First-principles data

corundum-type Ti2O3 in R-3c
functional: MS-PBEl
density of states within about 0.4 eV of the Fermi level: 0.494 states/eV per atom

Sr2Ni4AlGe3 in P-4m2, V_Ge^0 (4-fold site), 30-atom cell
functional: DFT-PBEsol
density of states within about 0.4 eV of the Fermi level: 0.683 states/eV per atom

Ti3Hf2C2N3 in C2, Ge substituting for C (next to 2 Hf and 4 Ti), 1 in 10
functional: DFT-r2SCAN
density of states within about 0.4 eV of the Fermi level: 0.345 states/eV per atom

TiRh3 in Pm-3m
functional: DFT (LDA)
density of states within about 0.4 eV of the Fermi level: 0.914 states/eV per atom

Sc4ZnS2 in P21/m
functional: DFT-PBEsol
density of states within about 0.4 eV of the Fermi level: 0.666 states/eV per atom

TaWS4 in P-6m2, Cr substituting for W, 1 in 4
functional: r²SCAN+D3(BJ)
density of states within about 0.4 eV of the Fermi level: 0.342 states/eV per atom

BaLa3Ag4 in P4/mmm, La_Ba^0, 32-atom cell
functional: DFT-PBEsol
density of states within about 0.4 eV of the Fermi level: 1.027 states/eV per atom

Ta2MoRh9 in P4/mmm, Mo_Ta^0, 48-atom cell
functional: v2-sregTM
density of states within about 0.4 eV of the Fermi level: 0.663 states/eV per atom

Mo3Co2PtAl2 in Pm
functional: DFT-HSE06
density of states within about 0.4 eV of the Fermi level: 0.531 states/eV per atom

Sr3Pd3Si in P-1
functional: TASK
density of states within about 0.4 eV of the Fermi level: 0.373 states/eV per atom

In3Au3PdSn2 in P3m1, Cd substituting for Sn (10-fold site), 1 in 8
functional: HSE12s
density of states within about 0.4 eV of the Fermi level: 0.277 states/eV per atom

RuAsO4 in I41md, V_As^0, 24-atom cell
functional: DFT-r2SCAN
density of states within about 0.4 eV of the Fermi level: 0.388 states/eV per atom

Ba4Au3Al in Pmm2
functional: DFT-PBEsol
density of states within about 0.4 eV of the Fermi level: 0.767 states/eV per atom

B2 PdAl, Mo_Pd, 1 in 16
functional: DFT (LDA)
density of states within about 0.4 eV of the Fermi level: 0.360 states/eV per atom

CaMg5La2 in C2/m
functional: DFT-r2SCAN
density of states within about 0.4 eV of the Fermi level: 0.781 states/eV per atom

CaZn in R-3m, Al_Zn, 1 in 14
functional: DFT-r2SCAN
density of states within about 0.4 eV of the Fermi level: 0.683 states/eV per atom

MgNi2Cu3 in R-3m
functional: DFT (LDA)
density of states within about 0.4 eV of the Fermi level: 0.650 states/eV per atom

B2 MoW
functional: DFT-HSE06
density of states within about 0.4 eV of the Fermi level: 0.380 states/eV per atom

W3MoGeSi7 in Imm2
functional: vdW-DF3-opt2
density of states within about 0.4 eV of the Fermi level: 0.141 states/eV per atom

6R-TaS2 in R3m, Te substituting for S (site 1 of 4), 1 in 16
functional: HSE12s
remark: doubtful: the cells may differ in a second way, such as a distortion that only some of them made, so their differences needn't come from the stated change
density of states within about 0.4 eV of the Fermi level: 0.406 states/eV per atom

Ba3Rh2O7 in I4/mmm, V_O^0 (site 2 of 3), 24-atom cell
functional: DFT-r2SCAN
density of states within about 0.4 eV of the Fermi level: 0.468 states/eV per atom
spin polarisation near the Fermi level: -59.26 %
net spin moment of the cell: 4.718 μB
largest spin moment on one atom: 0.971 μB

Sc3RhGa2 in P4/mmm
functional: DFT-r2SCAN
density of states within about 0.4 eV of the Fermi level: 0.453 states/eV per atom

TaMo3S7Te in P3m1, V_Mo^0 (site 3 of 3), 36-atom cell
functional: DFT-HSE06
remark: doubtful: the average over energy may be far from the value at the Fermi level itself, and can even change the other way
density of states within about 0.4 eV of the Fermi level: 0.246 states/eV per atom

TiSi2 in P3212, Mg substituting for Si, 1 in 18
functional: r²SCAN+D3(BJ)-ATM+SOC
density of states within about 0.4 eV of the Fermi level: 0.458 states/eV per atom